Calculated properties

Ir4Zn3Ga [Im-3m, No. 229] by r²SCAN => net magnetic moment μ 0.00 μ_B/atom